Computed values

[r2SCAN] cubic Mo (#229), substitutional-interstitial Ru-H pair (Ru on the Mo site), cell with 108 lattice sites, defect–defect distance 1.75 Å, 2 bridging host atoms, H 3-fold coordinated to Mo: shortest H-Mo distance = 1.88 Å